cubic TiS2 (Fd-3m), Si substituting for Ti, 1 in 16 by GGA-PBEsol → substitutional energy 2.6 eV
C1 V2 (P-3m1, No. 164), Fe_V defect, 1 in 18 by HSE06 → N(E) within ~0.4 eV of EF 0.374 states/eV per atom
Cd1 Se5 Sn4(110) (I4/mmm, No. 139), 11.8 Å film by HSE06 → theoretical energy gap 0.9 eV
B1 Co1 N1 Sc1(100) (P4/nmm, No. 129), 4.9 Å film by LDA (remark: doubtful: it includes the strain energy of another functional's geometry) → E_surf 2.9 J/m^2
Ca1 Y8(110) (I4/mmm, No. 139), 15.0 Å film by LDA → N(E) within ~0.2 eV of EF 1.978 states/eV per atom
Ag1 Cu1 P1 S4 (I-4, No. 82), Ge_P defect, 1 in 5 by optPBE-vdW → N(E) within ~0.4 eV of EF 0.619 states/eV per atom
Co1 Rb2 Se2 (Ibam, No. 72), Co_i^{0} defect, 30-atom cell by r²SCAN (remark: not the ground state) → total spin magnetic moment of the cell 19 Bohr magnetons, largest single-site spin moment (m_max) 2.443 Bohr magnetons
Br1 Ca4 Cl1 H6 (C2/m, No. 12) by LDA (remark: doubtful: it includes the strain energy of another functional's geometry) → formation energy -1.2 eV per atom
As1 Ba2 Mg1 Sb1, (100)-oriented slab, about 10 Å thick (on the ordered crystal's own axes) by HSE12s → theoretical min. direct gap 1.190 eV
Cu1 S2 Y1(11-20) (P3m1, No. 156), 3.9 Å film by MS1 (remark: doubtful: it includes the strain energy of another functional's geometry) → E_surf 0.5 J/m^2
Ca1 Ge2 Ni1 Ru1(100) (I-4m2, No. 119), 8.0 Å film by GGA-PBEsol → E_surf 1.6 J/m^2
S2 Ta1 (R-3m, No. 166), Mn_Ta defect, 1 in 8 by r2SCAN+rVV10 (remark: doubtful) → total spin magnetic moment of the cell 4.494 Bohr magnetons
MgYSc2O (P4/mmm), neutral Sc interstitial, 30-atom cell, from the pure elements by r²SCAN → formation enthalpy 4.0 eV
Co2 Ge4 Hf3 (C2/m, No. 12), Ga_Ge defect (3-fold site), 1 in 16 by r²SCAN (remark: doubtful: the cells may be in different spin or electronic states, so their differences needn't come from the stated change) → substitutional energy -0.6 eV
pyrite-type RhO2(110), 6.8 Å film by GGA-PBEsol → N(E) within ~0.2 eV of EF 0.663 states/eV per atom
Cu1 Ni1 (Pnma, No. 62) by vdW-DF2 → net magnetic moment μ 0.0 Bohr magnetons per atom
Ba1 Pd6 Si4 (P-6m2, No. 187) by r2SCAN+D3(BJ)+SOC → N(E) within ~0.4 eV of EF 0.388 states/eV per atom
As1 O5 Ta1(100) (P4/n, No. 85), 13.3 Å film by HSE06 → VBM depth below vacuum 9.0 eV
N4 Si2 Sn1 (Cc, No. 9) by LAK → theoretical max. energy gap near EF 3.049 eV, theoretical E_LUMO − E_HOMO 3.049 eV
C5 Ta3 Zr2(001) (I4/mmm, No. 139), 11.3 Å film by GGA-PBEsol → N(E) within ~0.2 eV of EF 0.324 states/eV per atom
L12 PtNi3, Cu_Pt defect, 1 in 8 by SevenNet-l3i5 (machine-learned potential) → substitutional energy 0.7 eV
Cu18 Ga11 Y6 Zn1 (R32, No. 155) by BEEF-vdW → N(E) within ~0.4 eV of EF 0.491 states/eV per atom
As2 Na2 Th1(10-11) (P-3m1, No. 164), 10.3 Å film by r2SCAN+SOC (remark: doubtful: it includes the strain energy of another functional's geometry) → E_surf 1.4 J/m^2
Al1 Cu1 Pd1 Zn1 (P4mm, No. 99), Ga_Zn defect, 1 in 8 by r2SCAN+SOC → N(E) within ~0.4 eV of EF 0.264 states/eV per atom